amorphous 1:1:4 indium-gallium-zinc oxide, H atom (of a hydroxyl; nearest O at 1.025 and 1.54 Å; its O has Zn at 2.01 Å (which has 4 O), Zn at 2.06 Å (3 O), Zn at 2.08 Å (5 O)) at interstitial H (charge -1; as a hydroxyl; nearest metals Zn at 2.3 Å, Zn at 2.5 Å, Zn at 2.5 Å, Zn at 2.6 Å and Zn at 2.9 Å)
functional: r²SCAN
remark: such values missed their lab check, which had only other elements; a learned potential made the glass; metals trap two of the electrons, and in HSE06 such forms are almost never as stable as charge +1; includes a lasting rearrangement of the glass
quadrupole coupling C_Q of ²H: 0.143 MHz
field-gradient asymmetry η: 0.04

amorphous ternary oxide containing indium and zinc in a mole ratio of 1 to 2, H atom (neighbours Zn at 1.66 Å (which has 4 O), In at 1.84 Å (4 O); nearest O at 2.56 and 2.67 Å) at an O vacancy holding two H (charge 0; as two H on metals; the missing O was bonded to 2 In and 1 Zn; nearest metals Zn at 1.8 Å, In at 1.9 Å, In at 2.4 Å, In at 3.1 Å and Zn at 3.6 Å)
functional: r²SCAN
remark: such values missed their lab check, which had only other elements; a learned potential made the glass
quadrupole coupling C_Q of ²H: 0.051 MHz
field-gradient asymmetry η: 0.63

amorphous ternary oxide containing indium and gallium in a mole ratio of 1 to 2, H atom (neighbours Ga at 1.54 Å (which has 3 O), Ga at 2.10 Å (5 O); nearest O at 2.41 and 2.42 Å) at an O vacancy with two H 3.5 and 4.1 Å away (charge 0; as two H on metals; the missing O was bonded to 1 In and 2 Ga; the metals nearest to the vacant site are Ga at 2.0 Å, In at 2.0 Å, Ga at 2.3 Å, In at 3.0 Å and In at 3.5 Å)
functional: r²SCAN
remark: such values missed their lab check, which had only other elements; a learned potential made the glass
quadrupole coupling C_Q of ²H: 0.088 MHz
field-gradient asymmetry η: 0.17

amorphous 1:4:1 indium-gallium-zinc oxide, H atom (neighbours Zn at 1.67 Å (which has 3 O), Zn at 1.71 Å (3 O); nearest O at 2.62 and 2.64 Å) at an O vacancy holding two H (charge +2; as one H on metal and a hydroxyl; the missing O was bonded to 1 In, 1 Ga and 2 Zn; nearest metals Zn at 1.9 Å, Zn at 2.0 Å, Ga at 2.2 Å, In at 2.4 Å and Ga at 3.5 Å)
functional: r²SCAN
remark: such values missed their lab check, which had only other elements; a learned potential made the glass; the structure isn't a minimum in HSE06
quadrupole coupling C_Q of ²H: -0.041 MHz
field-gradient asymmetry η: 0.66

amorphous In-Ga-Zn oxide (In:Ga:Zn = 5:1:6), H atom (neighbours Zn at 1.60 Å (which has 3 O), In at 1.96 Å (4 O); nearest O at 2.53 and 2.81 Å) at an O vacancy holding one H (charge -1; as H on metal; the missing O was bonded to 3 In and 1 Zn; nearest metals Zn at 1.7 Å, In at 1.9 Å, In at 2.7 Å, Zn at 3.1 Å and In at 3.2 Å)
functional: LAK on r²SCAN geometries
remark: such values missed their lab check, which had only other elements; a learned potential made the glass; metals trap two of the electrons, and in HSE06 such forms are almost never as stable as charge +1
quadrupole coupling C_Q of ²H: 0.083 MHz
field-gradient asymmetry η: 0.06

amorphous ternary oxide containing indium and zinc in a mole ratio of 5 to 1, H atom (neighbours In at 1.77 Å (which has 5 O), Zn at 1.85 Å (4 O); nearest O at 2.27 and 2.48 Å) at interstitial H (charge -1; as H on metal; nearest metals In at 1.8 Å, Zn at 1.9 Å, In at 2.8 Å, Zn at 2.9 Å and In at 2.9 Å)
functional: r²SCAN
remark: such values missed their lab check, which had only other elements; a learned potential made the glass; usually not the lowest form at this charge
quadrupole coupling C_Q of ²H: 0.073 MHz
field-gradient asymmetry η: 0.04

amorphous Ga-Zn oxide (Ga:Zn = 1:1), H atom (neighbours Zn at 1.65 Å (which has 4 O), Zn at 1.82 Å (4 O); nearest O at 2.68 and 2.72 Å) at interstitial H (charge -1; as H on metal; nearest metals Zn at 1.7 Å, Zn at 1.8 Å, Ga at 3.0 Å, Ga at 3.1 Å and Ga at 3.1 Å)
functional: LAK on r²SCAN geometries
remark: such values missed their lab check, which had only other elements; a learned potential made the glass; usually not the lowest form at this charge
quadrupole coupling C_Q of ²H: 0.068 MHz
field-gradient asymmetry η: 0.10

amorphous In-Ga-Zn oxide (In:Ga:Zn = 3:2:1), H atom (neighbours Ga at 1.79 Å (which has 4 O), In at 2.02 Å (5 O); nearest O at 2.49 and 2.56 Å) at an O vacancy holding one H (charge +1; as H on metal; the missing O was bonded to 1 In, 1 Ga and 1 Zn; nearest metals Ga at 1.8 Å, In at 2.1 Å, Zn at 2.3 Å, Ga at 3.1 Å and In at 3.7 Å)
functional: LAK on r²SCAN geometries
remark: such values missed their lab check, which had only other elements; a learned potential made the glass
quadrupole coupling C_Q of ²H: 0.038 MHz
field-gradient asymmetry η: 0.74

amorphous ternary oxide containing indium and zinc in a mole ratio of 1 to 5, H atom (neighbours Zn at 1.67 Å (which has 3 O), Zn at 1.69 Å (3 O); nearest O at 2.57 and 2.61 Å) at an O vacancy holding one H (charge +1; as H on metal; the missing O was bonded to 4 Zn; nearest metals Zn at 1.9 Å, Zn at 2.0 Å, Zn at 2.2 Å, Zn at 2.3 Å and Zn at 2.7 Å)
functional: HSE06 on r²SCAN geometries
remark: such values missed their lab check, which had only other elements; a learned potential made the glass
quadrupole coupling C_Q of ²H: 0.058 MHz
field-gradient asymmetry η: 0.59

amorphous 1:1:2 indium-gallium-zinc oxide, H atom (of a hydroxyl; nearest O at 0.966 and 2.97 Å; its O has Zn at 2.04 Å (which has 4 O), Zn at 2.07 Å (4 O), In at 2.36 Å (5 O)) at an O vacancy holding two H (charge +2; as one H on metal and a hydroxyl; the missing O was bonded to 1 In, 1 Ga and 2 Zn; nearest metals Zn at 2.0 Å, Zn at 2.0 Å, In at 2.2 Å, Ga at 2.4 Å and Zn at 3.4 Å)
functional: r²SCAN
remark: such values missed their lab check, which had only other elements; a learned potential made the glass
quadrupole coupling C_Q of ²H: 0.306 MHz
field-gradient asymmetry η: 0.01

amorphous 2:1:2 indium-gallium-zinc oxide, H atom (of a hydroxyl; nearest O at 0.989 and 1.76 Å; its O has Ga at 1.92 Å (which has 4 O), In at 2.15 Å (6 O)) at an O vacancy holding two H (charge +2; as one H on metal and a hydroxyl; the missing O was bonded to 1 In, 1 Ga and 1 Zn; nearest metals Ga at 1.7 Å, In at 2.3 Å, Zn at 2.4 Å, In at 3.3 Å and Zn at 3.4 Å)
functional: HSE06 on r²SCAN geometries
remark: such values missed their lab check, which had only other elements; a learned potential made the glass
quadrupole coupling C_Q of ²H: 0.220 MHz
field-gradient asymmetry η: 0.09

amorphous 3:1:2 indium-gallium-zinc oxide, H atom (neighbours Zn at 1.84 Å (which has 3 O), Zn at 1.88 Å (3 O), In at 2.08 Å (5 O); nearest O at 2.89 and 3.02 Å) at an O vacancy holding two H (charge +2; as one H on metal and a hydroxyl; the missing O was bonded to 1 In and 2 Zn; nearest metals Zn at 1.9 Å, Zn at 2.0 Å, In at 2.1 Å, In at 3.3 Å and Ga at 3.4 Å)
functional: LAK on r²SCAN geometries
remark: such values missed their lab check, which had only other elements; a learned potential made the glass
quadrupole coupling C_Q of ²H: -0.031 MHz
field-gradient asymmetry η: 0.48

amorphous Ga-Zn oxide (Ga:Zn = 5:1), H atom (neighbours Ga at 1.56 Å (which has 3 O); nearest O at 2.44 and 2.55 Å) at an O vacancy with one H 2.9 Å away (charge -1; as H on metal; the missing O was bonded to 3 Ga; the metals nearest to the vacant site are Ga at 1.6 Å, Ga at 1.6 Å, Ga at 2.1 Å, Ga at 3.4 Å and Ga at 3.4 Å)
functional: r²SCAN
remark: such values missed their lab check, which had only other elements; a learned potential made the glass; metals trap two of the electrons
quadrupole coupling C_Q of ²H: 0.071 MHz
field-gradient asymmetry η: 0.04

amorphous In-Ga-Zn oxide (In:Ga:Zn = 2:3:1), H atom (neighbours Ga at 1.62 Å (which has 3 O), In at 1.98 Å (5 O); nearest O at 2.77 and 2.77 Å) at an O vacancy holding one H (charge +1; as H on metal; the missing O was bonded to 1 In and 2 Ga; nearest metals Ga at 1.8 Å, In at 1.9 Å, Ga at 2.8 Å, Ga at 3.3 Å and Ga at 3.4 Å)
functional: r²SCAN
remark: such values missed their lab check, which had only other elements; a learned potential made the glass
quadrupole coupling C_Q of ²H: 0.077 MHz
field-gradient asymmetry η: 0.21

amorphous ternary oxide containing indium and gallium in a mole ratio of 2 to 1, H atom (neighbours Ga at 1.66 Å (which has 3 O), In at 2.03 Å (5 O); nearest O at 2.50 and 2.59 Å) at an O vacancy holding one H (charge +1; as H on metal; the missing O was bonded to 2 In and 1 Ga; nearest metals Ga at 1.9 Å, In at 2.1 Å, In at 2.4 Å, Ga at 3.0 Å and In at 3.1 Å)
functional: LAK on r²SCAN geometries
remark: such values missed their lab check, which had only other elements; a learned potential made the glass
quadrupole coupling C_Q of ²H: 0.057 MHz
field-gradient asymmetry η: 0.47

amorphous ternary oxide containing indium and zinc in a mole ratio of 1 to 1, H atom (neighbours Zn at 1.71 Å (which has 3 O), In at 1.99 Å (4 O), In at 2.13 Å (5 O); nearest O at 2.74 and 2.84 Å) at an O vacancy holding one H (charge +1; as H on metal; the missing O was bonded to 2 In and 2 Zn; nearest metals Zn at 1.9 Å, In at 2.1 Å, In at 2.2 Å, Zn at 2.3 Å and Zn at 3.0 Å)
functional: HSE06 on r²SCAN geometries
remark: such values missed their lab check, which had only other elements; a learned potential made the glass
quadrupole coupling C_Q of ²H: -0.042 MHz
field-gradient asymmetry η: 0.87

amorphous-phase InGaZnO4, H atom (neighbours Zn at 1.58 Å (which has 4 O), Zn at 1.90 Å (4 O); nearest O at 2.32 and 2.70 Å) at an O vacancy with one H 2.7 Å away (charge -1; as H on metal; the missing O was bonded to 1 In and 3 Zn; the metals nearest to the vacant site are In at 1.4 Å, Zn at 2.2 Å, Zn at 2.4 Å, Zn at 3.0 Å and In at 3.2 Å)
functional: r²SCAN
remark: such values missed their lab check, which had only other elements; a learned potential made the glass; metals trap two of the electrons, and in HSE06 such forms are almost never as stable as charge +1; includes a lasting rearrangement of the glass
quadrupole coupling C_Q of ²H: 0.076 MHz
field-gradient asymmetry η: 0.13

amorphous 2:1:3 indium-gallium-zinc oxide, H atom (neighbours Ga at 1.59 Å (which has 3 O); nearest O at 2.56 and 2.75 Å) at an O vacancy holding one H (charge -1; as H on metal; the missing O was bonded to 2 In and 1 Ga; nearest metals Ga at 2.0 Å, In at 2.4 Å, In at 2.4 Å, Zn at 3.1 Å and Ga at 3.1 Å)
functional: HSE06 on r²SCAN geometries
remark: such values missed their lab check, which had only other elements; a learned potential made the glass; it may ionize in a larger cell; metals trap two of the electrons, and in HSE06 such forms are almost never as stable as charge +1; includes a lasting rearrangement of the glass
quadrupole coupling C_Q of ²H: 0.072 MHz
field-gradient asymmetry η: 0.10

amorphous ternary oxide containing indium and gallium in a mole ratio of 1 to 1, H atom (of a hydroxyl; nearest O at 0.975 and 1.79 Å; its O has Ga at 1.95 Å (which has 5 O), In at 2.16 Å (5 O)) at interstitial H (charge +1; as a hydroxyl; nearest metals Ga at 2.4 Å, Ga at 2.4 Å, In at 2.8 Å, In at 2.9 Å and Ga at 3.0 Å)
functional: HSE06 on r²SCAN geometries
remark: such values missed their lab check, which had only other elements; a learned potential made the glass; includes a lasting rearrangement of the glass
quadrupole coupling C_Q of ²H: 0.264 MHz
field-gradient asymmetry η: 0.03

amorphous ternary oxide containing indium and gallium in a mole ratio of 1 to 5, H atom (neighbours Ga at 1.69 Å (which has 2 O), In at 1.92 Å (4 O); nearest O at 2.55 and 2.61 Å) at an O vacancy with one H 2.8 Å away (charge -1; as H on metal; the missing O was bonded to 3 Ga; the metals nearest to the vacant site are Ga at 1.5 Å, Ga at 1.7 Å, Ga at 2.2 Å, Ga at 3.2 Å and Ga at 3.3 Å)
functional: LAK on r²SCAN geometries
remark: such values missed their lab check, which had only other elements; a learned potential made the glass; metals trap two of the electrons, and in HSE06 such forms are almost never as stable as charge +1
quadrupole coupling C_Q of ²H: 0.068 MHz
field-gradient asymmetry η: 0.34

amorphous In-Zn oxide (In:Zn = 2:1), H atom (neighbours In at 1.80 Å (which has 4 O), In at 2.12 Å (5 O); nearest O at 2.48 and 2.56 Å) at an O vacancy holding one H (charge +1; as H on metal; the missing O was bonded to 3 In and 1 Zn; nearest metals In at 2.3 Å, In at 2.4 Å, In at 2.4 Å, Zn at 2.7 Å and In at 2.9 Å)
functional: HSE06 on r²SCAN geometries
remark: such values missed their lab check, which had only other elements; a learned potential made the glass; the structure isn't a minimum in HSE06; includes a lasting rearrangement of the glass
quadrupole coupling C_Q of ²H: 0.045 MHz
field-gradient asymmetry η: 0.61

amorphous-phase Ga2O3, H atom (of a hydroxyl; nearest O at 1.009 and 1.60 Å; its O has Ga at 1.86 Å (which has 4 O), Ga at 1.95 Å (5 O)) at an O vacancy holding two H (charge +2; as one H on metal and a hydroxyl; the missing O was bonded to 3 Ga; nearest metals Ga at 1.7 Å, Ga at 2.1 Å, Ga at 2.9 Å, Ga at 3.3 Å and Ga at 3.4 Å)
functional: HSE06 on r²SCAN geometries
remark: such values missed their lab check, which had only other elements; a learned potential made the glass
quadrupole coupling C_Q of ²H: 0.173 MHz
field-gradient asymmetry η: 0.08

amorphous ternary oxide containing indium and zinc in a mole ratio of 1 to 3, H atom (neighbours Zn at 1.56 Å (which has 3 O); nearest O at 2.61 and 2.67 Å) at interstitial H (charge -1; as H on metal; nearest metals Zn at 1.6 Å, Zn at 2.4 Å, Zn at 2.4 Å, Zn at 2.7 Å and Zn at 3.2 Å)
functional: r²SCAN
remark: such values missed their lab check, which had only other elements; a learned potential made the glass; usually not the lowest form at this charge; includes a lasting rearrangement of the glass
quadrupole coupling C_Q of ²H: 0.071 MHz
field-gradient asymmetry η: 0.05

amorphous ternary oxide containing gallium and zinc in a mole ratio of 2 to 1, H atom (neighbours Ga at 1.55 Å (which has 4 O); nearest O at 2.77 and 2.79 Å) at an O vacancy holding one H (charge +1; as H on metal; the missing O was bonded to 2 Ga and 1 Zn; nearest metals Ga at 1.7 Å, Zn at 3.0 Å, Ga at 3.0 Å, Ga at 3.2 Å and Ga at 3.5 Å)
functional: HSE06 on r²SCAN geometries
remark: such values missed their lab check, which had only other elements; a learned potential made the glass; includes a lasting rearrangement of the glass
quadrupole coupling C_Q of ²H: 0.078 MHz
field-gradient asymmetry η: 0.01

amorphous ternary oxide containing gallium and zinc in a mole ratio of 1 to 5, H atom (of a hydroxyl; nearest O at 0.991 and 1.77 Å; its O has Zn at 1.92 Å (which has 4 O), Zn at 1.95 Å (4 O)) at interstitial H (charge +1; as a hydroxyl; nearest metals Zn at 2.5 Å, Zn at 2.5 Å, Zn at 2.6 Å, Zn at 2.8 Å and Zn at 2.9 Å)
functional: r²SCAN
remark: such values missed their lab check, which had only other elements; a learned potential made the glass; includes a lasting rearrangement of the glass
quadrupole coupling C_Q of ²H: 0.216 MHz
field-gradient asymmetry η: 0.06

amorphous In-Ga-Zn oxide (In:Ga:Zn = 4:1:1), H atom (neighbours In at 1.80 Å (which has 4 O); nearest O at 2.85 and 2.88 Å) at interstitial H (charge -1; as H on metal; nearest metals In at 1.8 Å, In at 3.1 Å, In at 3.4 Å, In at 3.5 Å and In at 3.5 Å)
functional: r²SCAN
remark: such values missed their lab check, which had only other elements; a learned potential made the glass; usually not the lowest form at this charge
quadrupole coupling C_Q of ²H: 0.049 MHz
field-gradient asymmetry η: 0.01